Computed values

PET-OMAD-S (machine-learned potential) run on HfNb3O8 [R-3m], +2% biaxial strain in the (0001) plane finished: volume = 10.4 A^3/atom
HSE06 run on SnHg3S4 [P-43m], biaxially strained by +2% in the (001) plane finished: volumetric mass density = 6.285 g/cc, mean distance to the closest neighbouring atom = 2.611 Å, shortest Sn–neighbor distance in the first coordination shell = 2.763 Å, longest center-to-vertex distance in the Sn coordination polyhedron = 2.763 Å, ε_zz (z normal to the (001) plane) = -3.131 %
rVV10 run on C9H7N3OTe [P-1] finished: calculated band gap = 1.51 eV
M11-L run on C9H6AuClN3PS3 [P-1], pressurized to 6 GPa finished: hole effective mass (harmonic mean over directions) = 1.503 m0
evGW0@r2SCAN run on BTe3O3F15 [P63/m], biaxially strained by +3% in the (0001) plane, cell otherwise fixed finished: calculated band gap = 9.74 eV
PET-OMat-S (machine-learned potential) run on FeRu7 [Fm-3m] finished: Hill shear modulus = 158.8 GPa, E_Hill = 394.9 GPa, elastic stiffness constant C11 = 388.8 GPa, elastic stiffness constant C12 = 190.3 GPa, elastic stiffness constant C44 = 217.6 GPa, ν_H = 0.243
HISS run on Zn7CuO8 [P4/mmm] (remark: doubtful) finished: calculated band gap = 2.39 eV
HSE06 run on SnS2 [Fd-3m] finished: volume = 23.5 A^3/atom